Calculated properties

When SO3 (sulfur trioxide) (P21/c) (+6.75% shear strain between [001] and [010]) is calculated with optB88-vdW, the hole conductivity effective mass (directional harmonic mean) is 3.572 m₀.

We ran HISS+SOC on GaAl3P3Sb (R3m) and found that its theoretical E_g is 1.40 eV.

We ran MS0 on ordered Mg0.25Hg0.75S (R3m) (+2.4% biaxial strain in the (0001) plane) and found that its V/N is 25.8 Å³ per atom.

When As4Te3 (R-3m) (+0.8% biaxial strain in the (0001) plane) is calculated with HSE06, the theoretical E_g is 0.00 eV.

We ran SOGGA on GeC (germanium carbide) (Imm2) and found that its density of electronic states g(E) within roughly 0.2 eV on either side of the Fermi level is 0.257 states/eV per atom.

We ran MS-PBEl on InPd2Hf (P4/mmm) (+1.5% uniaxial strain along [100], other dimensions held) and found that its density of electronic states g(E) within roughly 0.2 eV on either side of the Fermi level is 0.479 states/eV per atom, its mean carrier speed at the Fermi energy is 4.320 10⁵ m/s, its strain-induced change in total energy is 2.020 meV atom⁻¹ and its stress along the uniaxial loading direction (positive for tension) is 2.434 GPa.

When SnNi6Sr2 (C2/m) (+1% uniaxial strain along [100]) is calculated with SevenNet-l3i5 (machine-learned potential), the V/N is 17.0 Å³ per atom.

When GaRh2U2 (P4/mbm) is calculated with PET-OMat-S (machine-learned potential), the bulk modulus K is 128 GPa.

When LuY3Ca2O8 (Cm) is calculated with PBEsol, the ΔH_f is -3.45 eV/atom.

We ran MS0 on C22H12S4 (P-1) (at 1 GPa) and found that its theoretical minimum direct energy gap is 1.955 eV.

We ran PET-OMat-S (machine-learned potential) on Ga2Hf7O6 (C2/m) and found that its V/N is 14.2 Å³ per atom.

When Ga2AlCu3Te6 (P31m) is calculated with PBEsol, the density of electronic states g(E) within roughly 0.4 eV on either side of the Fermi level is 0.251 states/eV per atom.

We ran MACE-MPA-0 (machine-learned potential) on CoNbHfGe2 (C2/m) and found that its V/N is 15.9 Å³ per atom.

We ran HSEsol on TaBiS4 (Pnna) and found that its theoretical minimum direct energy gap is 0.535 eV and its 50th-percentile optical transition energy is 2.583 eV.

We ran r²SCANh on FeTeMoO6 (P21212) (remark: not the ground state) and found that its maximum local spin moment is 3.687 Bohr magnetons.

We ran PBEsol on Zn2Ag3F7 (I4/mmm) (at 8 GPa) and found that its conduction-band effective mass is 0.39 m₀.

We ran PBEsol on GaCu2YCa (Imm2) and found that its bulk modulus K is 73 GPa.

When P2-sodium cobalt oxide (P63/mmc) (+1.5% shear strain between [1-100] and [0001]) is calculated with B3PW91, the theoretical E_g is 4.04 eV.

When W3Ta2N5 (Amm2) (+2% biaxial strain in the (001) plane) is calculated with PET-OMat-S (machine-learned potential), the strain-induced change in total energy is 18.13 meV atom⁻¹ and the ⟨σ_∥⟩ (tension positive) is 13.08 GPa.

When GaMg2 (P-62c) (at 2 GPa) is calculated with PBEsol (remark: doubtful), the unit-cell parameter a is 7.591 Å, the lattice constant c is 6.829 Å and the distance from gallium to the closest atom in its first coordination shell is 2.705 Å. Experimentally, GaMg2 (hexagonal, P-62c) at ambient pressure has a = 7.861, c = 6.958 Å.

When Ta2WMoN4 (P3m1) is calculated with AM05, the theoretical E_g is 0.00 eV.

We ran HSE06 on Sc2Cu2Al (Immm) and found that its density of electronic states g(E) within roughly 0.2 eV on either side of the Fermi level is 0.600 states/eV per atom.

We ran PBEsol on GaFeCr2N (P4/mmm) and found that its density of electronic states g(E) within roughly 0.2 eV on either side of the Fermi level is 0.814 states/eV per atom, its spin polarization P close to the Fermi level is -2.38 %, its G_Hill is 131.1 GPa, its VRH Young's modulus is 334.1 GPa, its C11 is 509.6 GPa and its C12 is 113.5 GPa.

We ran r²SCAN on Ag2KPCl6 (R3) (+3% biaxial strain in the (0001) plane) (remark: doubtful) and found that its conduction-band effective mass is 1.87 m₀.

We ran EAM (force field) on Al2Cu3PdZr2 (P3m1) (remark: without LO-TO splitting) and found that its highest phonon wavenumber at q = 0 (without LO–TO splitting) is 291 cm⁻¹.

We ran vdW-DF on ZrHf4S6Se4 (P3m1) and found that its theoretical E_g is 0.65 eV.

When AlZr3O (Cmcm) is calculated with SevenNet-l3i5 (machine-learned potential), the V/N is 17.9 Å³ per atom.

We ran PBEsol on V10NbW (C2/m) (C2/m order) and found that its V/N is 13.6 Å³ per atom.

We ran r²SCAN on PtNi3Pd8 (P1) (+1.6% uniaxial strain along [100], other dimensions held) and found that its density of electronic states g(E) within roughly 0.4 eV on either side of the Fermi level is 0.948 states/eV per atom, its spin polarization P close to the Fermi level is -43.23 %, its maximum local spin moment is 1.218 Bohr magnetons, its strain-induced change in total energy is 2.743 meV atom⁻¹ and its stress along the uniaxial loading direction (positive for tension) is 3.787 GPa.

When Al5Rh2Ta (I4/mmm) is calculated with PBEsol+DMFT, the largest local d moment surviving at long times in the paramagnet is 0.018 Bohr magnetons, the max. d-shell μ_inst is 1.099 Bohr magnetons and the quasiparticle mass renormalization is 1.045.

We ran HSE06 on Cu3MoS4 (Ima2) and found that its density of electronic states g(E) within roughly 0.4 eV on either side of the Fermi level is 0.219 states/eV per atom.

When C3H12AlN (R3m) (on the lattice of C3H12GaN) is calculated with SCAN+rVV10, the theoretical minimum direct energy gap is 5.945 eV.